DFT results

1. TaNbCo6 [Fm-3m], +1% biaxial strain in the (110) plane: vdW-DF-cx volume per atom 11.7 Å³ per atom
2. LuYO3 [P2/m]: DFT (r2SCAN) average high-frequency dielectric constant 4.166, mean long-wavelength refractive index 2.041
3. Na2TiF6 [P-31m]: DFT (r2SCAN) static dielectric constant ε0 6.0
4. LiAlS2 [P-3m1]: RPA@r2SCAN heat of formation -1.57 eV per atom
5. CsCdP [P4/nmm]: hybrid DFT (HSE06) calculated Eg 0.94 eV
6. CoSiO3 [Pmma]: DFT (LDA) calculated Eg 0.00 eV
7. Mg2Sn2P3As [C2], +0.75% biaxial strain in the (001) plane: mBJ calculated Eg 1.85 eV
8. La4Ga2Pb3Ge3 [C2]: DFT (PBEsol) lowest zone-centre optic mode frequency (negative when imaginary) -36.51 cm⁻¹
9. NiPtAu8 [P4/m]: hybrid DFT (HSE06) maximum zone-centre vibrational frequency of the computational cell 157.4 cm⁻¹, enthalpy of mixing ΔH_mix from the I4/m end members PtAu4 and NiAu4 -1.730 meV atom⁻¹
10. HfV5C3N3 [P3m1]: MACE-MPA-0 (machine-learned potential) heat of formation -0.67 eV per atom
11. Li2CaGeSe2S2 [Fmm2]: DFT (r2SCAN) electron effective mass m* 0.43 m_0
12. Mg3InGe8 [R-3m]: DFT (r2SCAN) heat of formation 0.03 eV per atom
13. GaAlAsSb [P3m1]: hybrid DFT (HSE06) calculated Eg (direct) 0.907 eV
14. SiSH2 [Cm]: AFQMC cohesive energy per atom 3.159 eV per atom
15. CsGaC2S6 [R-3]: PET-OMat-S (machine-learned potential) G_VRH 8.68 GPa, E_VRH 22.91 GPa, C11 48.83 GPa, C12 11.92 GPa, C13 11.52 GPa, C33 28.37 GPa
16. Cd2Mn2SeTe3 [P3m1]: PBEsol+DMFT (remark: not the ground state) maximum long-time d-shell magnetic moment in the paramagnetic phase 4.852 μB, maximum instantaneous local moment of a d shell 4.867 μB
17. MgPb2S2Se [I4/mmm]: PBE0 median optical transition energy 4.901 eV
18. BaSrAg4Ge2Si2 [Amm2], +1.5% biaxial strain in the (001) plane: SevenNet-l3i5 (machine-learned potential) volume per atom 22.5 Å³ per atom
19. Ga4AlBN6 [R3], +1% uniaxial strain along [0001]: DFT (r2SCAN) lowest zone-centre optic mode frequency (negative when imaginary) 165.0 cm⁻¹, average high-frequency dielectric constant 5.192, mean long-wavelength refractive index 2.279, birefringence Δn (ne − no) 0.075
20. GaAl3N2P2 [P3m1], +4.5% biaxial strain in the (0001) plane: DFT (r2SCAN) (remark: doubtful: the gap is so narrow that the bands may be crossed or inverted) calculated Eg 0.02 eV
21. Ti2CoAl3 [R-3m]: hybrid DFT (HSE06) heat of formation -0.35 eV per atom
22. Mo2GaC [C2/m]: DFT (r2SCAN) volume per atom 13.5 Å³ per atom
23. CuAgGa2Br8 [C2], at 3 GPa: DFT (r2SCAN) change in cell volume -16.11 %
24. half-Heusler LuPdBi: optB86b-vdW+U lowest zone-centre optic mode frequency (negative when imaginary) 115.1 cm⁻¹
25. Lu2RuP [Amm2]: PET-OMAD-S (machine-learned potential) (remark: doubtful: it relaxed to a cell whose proportions differ from the given one's by over 8%; without LO-TO splitting) highest optical phonon frequency at Γ 298 cm⁻¹
26. LaCuGa [Imm2], on the lattice of LaPdGa: DFT (r2SCAN) avg. NN distance rNN 2.783 angstrom, average of the 3 shortest interatomic distances from the Cu site 2.634 angstrom
27. Eu4SeTe3 [R-3m]: SevenNet-0 (machine-learned potential) heat of formation -1.79 eV per atom
28. Pd2Cd5Au [Cmmm]: DFT (LDA) volume per atom 17.1 Å³ per atom
29. PbSi7 [Cmm2]: rev-vdW-DF2 volume per atom 23.8 Å³ per atom
30. MnCoNi4 [Pmm2], at 20 GPa: DFT (LDA) net spin moment 0.74 μB per atom
31. TlGa4AlSb6 [P3m1]: rev-vdW-DF2 volume per atom 30.8 Å³ per atom
32. Ba2AuP [Fm-3m]: SCAN calculated Eg 0.88 eV